Calculated properties

At the HSE06+D3(BJ) level, orthorhombic SO2 (sulphur dioxide) [P212121] (pressurized to 2 GPa) shows a computed bandgap of 3.94 eV.

According to TASK, orthorhombic Ca3PI3 [Pmm2] has a computed bandgap of 3.21 eV.

According to HISS, trigonal ZnLaNi2As2 [P-3m1] (cell parameters taken from MgLaNi2As2) has a computed bandgap of 0.00 eV.

According to HSE06, orthorhombic NbNi2 [Immm] (+3.6% equibiaxial strain in (001)) has a computed bandgap of 0.00 eV.